Simulation summary

When the reaction Ge-H* + AlMe3 → Ge-Me* + AlHMe2 (ligand's swap with surface hydrogen) on H-terminated Ge(100)-(2×1) with one H per dimer atom (1.28 nm² cell) is calculated with r2SCAN+rVV10 (remark: not checked against measurements), the adsorption energy before reaction, E(adsorbed) − E(separated) is -0.58 eV, the reaction energy ΔE, separated reactants → separated products is 0.17 eV, the energy of the adsorbed products relative to the separated reactants, before desorption is -0.44 eV and the energy needed to release the adsorbed product into the gas phase is 0.61 eV. We ran r2SCAN+rVV10 on the reaction O-H* + SiHMe3 → O-SiMe3* + H2 (first ligand exchange) on α-cristobalite SiO2(101) at a hydroxyl coverage of 4.9 nm⁻² (one OH per silanol Si) (1.63 nm² cell) (remark: not checked against measurements) and found that its E(pre-reaction complex) − E(surface) − E(gas-phase reactant) is -0.43 eV, its overall reaction energy ΔE (isolated reactants → isolated products) is -1.37 eV, its reaction energy ΔE_r before product desorption, referenced to the separated reactants is -1.44 eV and its energy change on desorption of the product molecule (adsorbed → gas) is 0.07 eV.